[r²SCAN] O-doped Ru (10-15) GB (model 2, interstitial site 2): segregation energy per defect = -2.11 eV, grain boundary excess volume = 0.429 Å
[r2SCAN (our DFT code, on a learned potential's structure, mesh ang: 32)] Si-segregated Σ5(210) boundary in Ir (interstitial position 1): segregation energy per defect = -1.53 eV
[PET-MAD (a learned potential)] Cu Σ5(210) GB with interstitial C (site 2) in a 2× supercell: segregation energy per defect = -0.65 eV, grain boundary excess energy = 0.61 J m-2, grain boundary excess volume = 0.539 Å
[r2SCAN (our DFT code, on a learned potential's structure, grain ang: 14, mesh ang: 24)] Σ3(112) grain boundary in W with H at interstitial site 3 and substitutional Si at the tight site: segregation energy per defect = -0.0400 eV
[r2SCAN (VASP, on a learned potential's structure, coarse mesh, spin orbit: True)] a Σ11(332) grain boundary in Ir with Cl for its roomy atom and Cl for its tight atom: segregation energy per defect = -2.60 eV
[HSE06 (our DFT code, on a learned potential's structure, mesh ang: 24)] Σ3(111) grain boundary in Mo with S at interstitial site 1: segregation energy per defect = -2.67 eV, grain boundary excess energy = -0.13 J m-2
[r2SCAN (VASP, on a learned potential's structure, cutoff ev: 450, mesh ang: 32, semicore: True)] a Σ27(115) grain boundary in Rh with O in hole 1: segregation energy per defect = -1.67 eV, grain boundary excess energy = -0.0100 J m-2
[r2SCAN (our DFT code, on a learned potential's structure, mesh ang: 32)] Σ13(320) grain boundary in Rh with S at interstitial site 1, Si at the roomy substitutional site and P at the tight substitutional site: segregation energy per defect = -1.15 eV, grain boundary excess energy = -0.54 J m-2
[r2SCAN (our DFT code, on a learned potential's structure, mesh ang: 32)] Σ11(332) grain boundary in W with substitutional F at the loose site and substitutional H at the tight site: segregation energy per defect = -1.17 eV
[r²SCAN] Σ27(115) grain boundary in Cu (structure 2) with S at interstitial site 3: segregation energy per defect = -0.49 eV, grain boundary excess energy = 0.34 J m-2, grain boundary excess volume = 1.14 Å, specific resistance = 0.663 fΩ m²
[r²SCAN] a (21-30) grain boundary in Ru, second form, with C in hole 1: segregation energy per defect = -1.39 eV, grain boundary excess energy = 1.19 J m-2, grain boundary excess volume = 0.412 Å, specific resistance = 1.051 fΩ m²
[r2SCAN (our DFT code, on a learned potential's structure, mesh ang: 32)] Σ3(112) grain boundary in Mo with a vacancy at the compressed site (4-fold supercell): segregation energy per defect = -0.502 eV, grain boundary excess energy = 1.538 J m-2
[HSE06 (our DFT code, on a learned potential's structure, coarse mesh)] Σ17(410) copper grain boundary with oxygen replacing the host atom at the roomy site: segregation energy per defect = -0.92 eV
[r2SCAN (our DFT code, on a learned potential's structure, mesh ang: 32)] a Σ19(116) grain boundary in W with S for its roomy atom: segregation energy per defect = -2.87 eV
[r²SCAN] (10-11) grain boundary in Ru with vacancies at both the loose site and the tight site: segregation energy per defect = -2.82 eV, grain boundary excess energy = 0.545 J m-2, grain boundary excess volume = 0.0633 Å, specific resistance = 0.29 fΩ m²
[r²SCAN] Σ3(112) grain boundary in Ir with S at interstitial site 1: segregation energy per defect = -0.95 eV, grain boundary excess energy = 0.1 J m-2, grain boundary excess volume = 0.875 Å, specific resistance = 0.846 fΩ m²
[LDA (VASP, on a learned potential's structure, mesh ang: 32)] C-doped Mo Σ3(111) grain boundary (interstitial site 1, 2-fold supercell): segregation energy per defect = -2.43 eV
[r2SCAN (VASP, on a learned potential's structure, cutoff ev: 450, mesh ang: 32, semicore: True)] S-doped Ru (10-14) GB (model 2, interstitial site 3): segregation energy per defect = -2.79 eV
[r²SCAN] Σ9(114) Mo with O_i at GB site 2: segregation energy per defect = -1.89 eV, grain boundary excess energy = 0.67 J m-2, grain boundary excess volume = 0.488 Å, specific resistance = 0.964 fΩ m²
[r2SCAN (VASP, on a learned potential's structure, cutoff ev: 450, grain ang: 16, mesh ang: 48, relaxed ang: 10)] Σ11(113) GB in Ir with interstitial H at site 1: segregation energy per defect = -0.39 eV, grain boundary excess energy = 0.1 J m-2